With r²SCAN+rVV10, we obtain for the band of the Si-O stretch of OH bonded to Si (mixed with the bend of OH bonded to Si; motion of the slab's own bonds; the lower in wavenumber of 2 such; 2 modes per cell) at the reacting site after the step O-Hf(C5H5)(OH)2* + H2O → O-Hf(OH)3* + CpH (earlier: HfCp(NMe2)3 binds at O-H and loses NMe2 as HNMe2, then H2O replaces the grafted group's NMe2 with OH, releasing HNMe2 (twice)) on Q³ α-cristobalite SiO2(101) surface (4.9 SiOH nm⁻²) (1.6 nm² surface cell) (remark: the product may have lower forms) a mean internuclear distance r of the bonds taking part in the stretch of 1.626 Å, a Cartesian spring constant between the bonded atoms along the internuclear axis of 26.8 eV/Å² and a weight of the assigned motion in the band of 55 %. With GGA-PBEsol, we obtain for the band of the symmetric Pt-C stretch of CH3 bonded to Pt (one mode per cell) at the reacting site after the step Pt(MeCp)Me3 → C9H15Pt* + H* (Pt(MeCp)Me3 dissociates at a C-H bond of the ring's methyl) on Ru(0001) with hcp-site O at one-quarter-monolayer coverage in a (2×2) arrangement (1.0 nm² surface cell) (remark: the product may have lower forms) a mean internuclear distance r of the bonds taking part in the stretch of 2.049 Å.